Calculations on InS2Sc (R-3m) with HSE06 yield a lattice constant a of 3.755 Å, a lattice constant c of 22.38 Å, a density of 4.082 g/cm³, a mean distance to the nearest neighbour of 2.737 Å and a shortest distance between two atoms of 2.595 Å.

Calculations on a neutral S vacancy (VS) (site 7 of 7) in CdS7SeZn7 (Pm) (supercell of 32 atoms) with HSE06 yield a mean outward shift of the defect site's first shell of neighbours of -0.146 Å and a largest shift of a host atom of 0.737 Å.

Calculations on a Be-on-Al substitution (BeAl) (site 1 of 3) in Al3As5Ga3Sb (Pm) (1-in-12 replacement) with r²SCAN yield a lattice constant a of 7.028 Å, a lattice constant b of 4.035 Å, a lattice constant c of 9.952 Å, a mean distance from the doped site to its 4 nearest neighbours of 2.316 Å and a change in volume per atom of -1.239 %.

With r2SCAN+rVV10, we obtain for CrPd2Au6 (C2/m) (remark: not the ground state) a net magnetic moment of 0.46 μB per atom.

With PBEsol, we obtain for Mo3Nb2W4 (P-3m1) a density of states within about 0.4 eV of the Fermi level of 0.481 states/eV per atom.

Calculations on a neutral Na-on-Ag antisite in Na2AgPO4 (I-42m) (32-atom cell, from the pure elements) with vdW-DF-cx (remark: doubtful: it includes the strain energy of another functional's geometry) yield a formation energy of -3.06 eV.

With r²SCAN, we obtain for Nb3Ti7 (0 1 0) (C2/m) (9.2 Å thick layer) a calculated band gap of 0.00 eV. As measured, bulk Nb3Ti7 (phase not stated) has a band gap of 0 eV (a metal, no gap).

Calculations on BiMoN3 (C2/c) with LDA (remark: doubtful: it includes the strain energy of another functional's geometry) yield a formation energy of -0.29 eV per atom.

With r²SCAN, we obtain for Ba2CaFeO6 (1 1 0) (Fm-3m) (11.5 Å thick layer) (remark: doubtful: it includes the strain energy of another functional's geometry) a surface energy of 1.16 J/m².

Calculations on Cl5O2Y2 (Cmmm) with PBEsol+U yield a density of states within about 0.4 eV of the Fermi level of 1.353 states/eV per atom.

With HSEsol, we obtain for HfMn2O8W (0 1 0) (Cmmm) (7.0 Å thick layer) (remark: not the ground state) a net magnetic moment of 0.67 μB per atom.

Calculations on Sn4Sr (1 1 0) (Cmcm) (18.3 Å thick layer) with PET-MAD-S 1.6 (machine-learned potential) yield a surface energy of 0.48 J/m².

With sX-LDA, we obtain for Cd2SeTe2Zn (0 1 0) (Cmc21) (11.4 Å thick layer) an electron affinity of 4.15 eV.

With PBEsol, we obtain for AuCu3Pd (Cm) a formation energy of -0.08 eV per atom.

Calculations on PtAu4Ag (Cmmm) with mBEEF yield a density of states within about 0.4 eV of the Fermi level of 0.300 states/eV per atom.

Calculations on AgSSeY (P21) with PBEsol (remark: without LO-TO splitting) yield a highest zone-center phonon frequency of 290 cm⁻¹.

Calculations on MoZn3 (Pm-3m) with LDA yield a density of states within about 0.4 eV of the Fermi level of 0.337 states/eV per atom.

Calculations on ordered Sr0.25Ca0.75O3 (C2) with PBEsol yield a mean electron effective mass of 1.45 electron masses.

With PBEsol, we obtain for Fe2LaSi (R3m) a lowest optical phonon at the zone centre (negative if imaginary) of 111.2 cm⁻¹.

With r2SCAN+rVV10, we obtain for a Si-on-Li substitution (SiLi) (site 3 of 3) in Li7O6Ta (R3) (x_Si = 3.57%) a net spin moment of the cell of 1 μB.

With HSE06, we obtain for BiSe2Ti (11-20) (P-6m2) (3.5 Å thick layer) a density of states within about 0.2 eV of the Fermi level of 0.162 states/eV per atom and a largest spin moment on one atom of 0.934 μB.

Calculations on AgHfZr (I4mm) with TM yield a density of states within about 0.2 eV of the Fermi level of 0.481 states/eV per atom and a mean Fermi velocity of 4.277 10⁵ m/s.

Calculations on a neutral O vacancy (site 2 of 5) in Lu2AlNbO7 (Cm) (33-atom cell, from the pure elements) with HSE06 yield a formation energy of 6.53 eV.

With r²SCAN, we obtain for Ag2HgSiSe2Te2 (C2) a lattice constant a of 13.59 Å, a lattice constant b of 6.103 Å and a lattice constant c of 6.066 Å.